Formula; Theory; Remark; Edge-diffusion jump rate per path along the base of the step at 25 °C [s⁻¹]; Edge-diffusion jump rate per path along the base of the step at 100 °C [s⁻¹]; Edge-diffusion jump rate per path along the base of the step at 250 °C [s⁻¹]; Edge-diffusion jump rate per path along the base of the step at 400 °C [s⁻¹]
homoepitaxial Cu adatom at a close-packed step of Cu(100), Si solute atoms sitting in every other site of the step edge; transition-state theory on PBEsol with r2SCAN+rVV10's prefactor; "the same calculation in r2SCAN+rVV10 missed its lab check on barriers; the added element's arrangement is assumed"; 320000; 8.4e+06; 3.4e+08; 2.7e+09